Task: estimate the r2SCAN+rVV10 result for SrY2O4(001) on a SrSe(100) substrate.
Answer: work of separation 0.70 J/m², shortest distance across 2.39 Å and interface dipole -0.01 eV

Task: estimate the r2SCAN+rVV10 result for GdVO4(110) on a CdBr2(0001) [4H polytype] substrate.
Answer: work of separation 0.17 J/m², shortest distance across 3.02 Å and interface dipole 0.08 eV